DFT results

[PW91] Pd4Ba2PSb3 (P4mm), in the unit cell of Ba2Pd4PAs3: DOS near EF (about ±0.2 eV) = 0.386 states/eV per atom
[AM05] RuMoN2 (P3m1): DOS near EF (about ±0.2 eV) = 0.660 states/eV per atom